Calculated properties

sapphire (alumina), As_{O}, charge -1 / HSE06 hybrid DFT / nearest-neighbor As–Al distance (2 Al atoms) 2.12 Å / As–Al bond-stretching stiffness for each of the 2 Al atoms closest to As 21.0 eV/Å² / distance from As to each of its 3rd to 4th closest Al neighbors 2.20 Å / As–Al stretching force constant for the 3rd to 4th nearest Al atoms 15.0 eV/Å²